We ran DFT (r2SCAN) on Na2PtH6 [Fm-3m] and found that its volume per atom is 10.6 A^3/atom.

We ran r²SCAN+rVV10 on a free-standing 2D crystal of BiSb3Te6 [Cm] (2 ML) and found that its VBM depth below vacuum is 4.86 eV.

We ran DFT-PBEsol on a (100)-oriented surface of ordered Si1.5Ge0.5C [Imm2] (film 9.6 angstroms in thickness) and found that its VBM depth below vacuum is 5.32 eV.

When a (100)-oriented surface of intermetallic Mn2CuSn [Ama2] (film 6.4 angstroms in thickness) is calculated with DFT (LDA) (remark: doubtful: it includes the strain energy of another functional's geometry), the surface energy σ is 1.50 J m-2.

When the Sb(Si) defect (4-fold site) in ordered Ge0.5Si2.5N4 [R-3m] (1 out of 20) is calculated with PW91, the cell spin magnetic moment is 0.926 μB and the max. atomic spin moment ms is 0.219 μB.

When a (11-20)-oriented surface of Ba2PCl [R-3m] (film 6.9 angstroms in thickness) is calculated with HSE06@PBE, the E_vac − E_CBM is 2.05 eV.

When a free-standing 2D crystal of CdGeI6 [P312] (2 ML) is calculated with PBE+D3(BJ), the average nearest-neighbour interatomic distance is 2.807 Å, the vertical height h between the lowest and highest atoms is 10.18 Å and the average layer-to-layer distance is 6.854 Å.

We ran DFT-PBE on BaAlBTiO6 [R3] and found that its conduction-band effective mass is 2.06 mₑ.

When WPBr [R3m] is calculated with PET-OMAD-S+D3(BJ) (machine-learned potential) (remark: without LO-TO splitting), the maximum zone-center phonon frequency (no LO-TO splitting) is 398 cm⁻¹.

When a (11-20)-oriented surface of ordered ZnSe0.5S0.5 [P3m1] (film 7.8 angstroms in thickness) is calculated with DFT-PBE, the VBM depth below vacuum is 5.90 eV.

We ran HSE06@PBE on a (010)-oriented surface of ordered Hf0.5Zr0.5O2 [P21/m] (film 7.1 angstroms in thickness) and found that its VBM depth below vacuum is 7.01 eV.

As measured, undoped BiTeI (P3m1) has an optical gap of 0.46 eV (light polarised E parallel to c, possibly direct transition). We ran PBE+D3(BJ) on the I(Te)× defect in bismuth telluride iodide (BiTeI) [P3m1] (27-atom simulation cell) and found that its computed widest band gap in the vicinity of the Fermi level is 1.187 eV and its computed energy separation between the highest filled and lowest empty states is 0.000 eV.

We ran PET-OMAD-S (machine-learned potential) on intermetallic NaW7 [P-4m2] and found that its Voigt–Reuss–Hill shear modulus is 92.66 GPa, its isotropic Young's modulus in the Voigt–Reuss–Hill (VRH) scheme is 248.2 GPa, its highest Γ-point phonon frequency of the simulation cell is 434.5 cm⁻¹ and its ΔE_mix vs. Pm-3n Na and Pm-3n W is 535.9 meV per atom.

When the H(i)× defect in beta-moly disilicide [P6222] (27-atom simulation cell, Si-rich chemical potentials) is calculated with DFT-PBE, the formation energy E_f is 1.96 eV.

When a free-standing 2D crystal of ordered Zr0.5Ti0.5Te2 is calculated with DFT-PBEsol (remark: doubtful), the vacuum work function is 4.96 eV.

We ran DFT-PBEsol on a (010)-oriented surface of YSc2N3 (yttrium scandium nitride) [Immm] (film 7.0 angstroms in thickness) (remark: doubtful: it includes the strain energy of another functional's geometry) and found that its surface energy σ is 1.24 J m-2.